Calculated properties

Ca3Na3P2Sb (P-62m, #189); AM05; E_f -0.71 eV/atom
scandium tungsten oxide Sc6WO12 (R-3, #148); HSE06+BSE; binding energy of the lowest zero-momentum exciton 1.055 eV; excitation energy of the lowest-lying bright excitonic state 4.209 eV; refractive index n at 589 nm with electron-hole interaction 2.312
ScAu2Cd intermetallic (Fm-3m, #225); v2-sregTM; DOS near EF (about ±0.2 eV) 0.517 states/eV per atom; ⟨vF⟩ 6.908 10⁵ m/s
gallium aluminum nitride Ga2AlN3 (P3m1, #156), under uniaxial strain of +1.5% in the [0001] direction; PET-MAD-S 1.6 (machine-learned potential); E_strain 2.970 meV atom⁻¹; uniaxial tensile stress (negative in compression) 5.799 GPa
Al3PAsSb (P3m1, #156); N12; E_f -0.22 eV/atom
HfRuCoZn intermetallic (F-43m, #216), keeping the HfRuCoAl lattice; OFR2; DOS near EF (about ±0.2 eV) 0.933 states/eV per atom; ⟨vF⟩ 3.001 10⁵ m/s; maximum atom-resolved spin moment 0.001 μB
Fr2CaCl4 (I4/mmm); PBEsol; average volume per atom 35.4 Å^3/atom
Ga2AsSb (P-4m2, #115), +0.75% (001) biaxial strain; PBEsol; min. optical phonon freq. at Γ (imag. as negative) 46.02 cm-1; lattice thermal conductivity at 300 K, averaged over x, y and z 17.04 W m-1 K-1; κL perpendicular to c at 300 K 18.02 W m-1 K-1; c-axis lattice thermal conductivity at 300 K 15.06 W m-1 K-1; average lattice thermal conductivity of the isotopically pure crystal at 300 K 17.32 W m-1 K-1
niobium vanadium carbide NbV2C2 (R-3m, #166); r2SCAN; min. optical phonon freq. at Γ (imag. as negative) 161.7 cm-1
TiPtAu2 intermetallic (P4/mmm, #123); PET-OMat-S (machine-learned potential); bulk modulus K 168 GPa
D1a Ni4W, under uniaxial strain of -1.2% in the [110] direction; MEAM (force field); E_strain 1.092 meV atom⁻¹; uniaxial tensile stress (negative in compression) -2.530 GPa
IrAgCu2Al4 intermetallic (Cmm2, #35); PBEsol; E_f -0.32 eV/atom
BaMgAl (I4/mmm); TM; average volume per atom 30.8 Å^3/atom
YSc4AlN6 (P-3m1); r2SCAN; c13 93.29 GPa; c33 450.8 GPa; c44 144.2 GPa; polycrystalline Poisson's ratio ν (Hill average) 0.218; longitudinal sound velocity vl (polycrystalline) 9.347 km/s; S-wave velocity of the polycrystalline material 5.610 km/s
Y2SbTe (R-3m, #166); PET-MAD-S 1.6 (machine-learned potential); min. optical phonon freq. at Γ (imag. as negative) 104.4 cm-1
Sc2GaN3 (C2/m); GW (G₀W₀@PBE); calculated energy band gap 1.52 eV